First-principles data

A sheet of CdClI [P2$_1$/m] (thickness of 2 layers) was studied in HISS, where its E$_{vac}$ − E$_{VBM}$ equals 7.41 eV. A sheet of AgGaP$_2$S$_6$ [C2] (thickness of 2 layers) was studied in LDA, where its conduction band minimum below the vacuum level equals 4.76 eV. Within PBEsol, Au$_\text{Pt}$ (9-fold site) in HfPt$_2$NiSi$_4$ [Pm] (site fraction 1/8) is found to have a substitution energy of 1.40 eV. VMo$_7$ [R$\bar{3}$m] was studied in HSEsol, where its electronic density of states near the Fermi level (within about 0.4 eV) equals 0.412 states/eV per atom. Nb2V2CN3 [P3m1] was studied in SevenNet-l3i5 (machine-learned potential), where its elastic constant C$_{44}$ equals 78.02 GPa, its ν$_{VRH}$ equals 0.357, its aggregate compressional wave velocity V$_P$ equals 7.984 km/s, its transverse acoustic velocity v$_T$ in polycrystalline form equals 3.766 km/s and its Debye temperature from elastic constants equals 583.8 K. Within rVV10, a neutral At vacancy in MnAt2 [C2/m] (36-atom cell) (remark: doubtful) is found to have a net spin magnetisation per cell of 0.150 Bohr magnetons and a largest atomic spin magnetic moment of 4.457 Bohr magnetons. Within HSE06, Sn substituting for Bi in In2PBi [I-42d] (1 in 8) (remark: doubtful: it includes the strain energy of another functional's geometry) is found to have a substitution energy of 0.83 eV. Within r2SCAN+D3(BJ), SrLa$_2$SnO$_6$ (001) [P2$_1$/c] (film 6.0 angstroms in thickness) is found to have a conduction band minimum below the vacuum level of 2.60 eV. Within HSE06, Zn$_4$Sn$_3$SiP$_8$ [C2] is found to have a mean Sn–neighbor distance (4 nearest neighbors) of 2.499 Å and a mean Si–neighbor distance (4 nearest neighbors) of 2.284 Å. A sheet of Tl2O2ClBr [Pmm2] (2 layers) was studied in rVV10, where its theoretical E$_{gap}$ equals 0.45 eV. Mg$_2$Sc$_2$MnS$_6$ (110) [C2/m] (film 15.7 angstroms in thickness) was studied in HSE06, where its theoretical E$_{gap}$ equals 2.37 eV. Within HISS, Se substituting for Te (next to 2 Hg and 2 Mg) in MgHg2Te3 [Cm] (1 in 18) is found to have a theoretical largest spacing between adjacent energy levels near the Fermi level of 1.400 eV and a theoretical E$_{LUMO}$ − E$_{HOMO}$ of 1.400 eV.